{"formula": "indium gallium zinc oxide", "sg": "R3m", "case": "point defect Er_Zn", "xc": "DFT-r2SCAN", "Bader charge of the Er atom (defect charge +1) [e]": 2.14}
{"formula": "HZO", "sg": "P-1", "case": "point defect Er_Zr, atomically ordered alloy", "xc": "DFT-r2SCAN", "Bader charge of the Er atom (defect charge +1) [e]": 2.20, "Bader charge of the Er atom (defect charge -1) [e]": 2.20}